DFT results

crystal; space group; system; method; result
Hg2TiSe4; C2; -; PBE0; calculated band gap 2.0 eV
indium monotelluride; P63/mmc; 2D sheet, 1 layer; PBE+D3(BJ); ionization potential 5.5 eV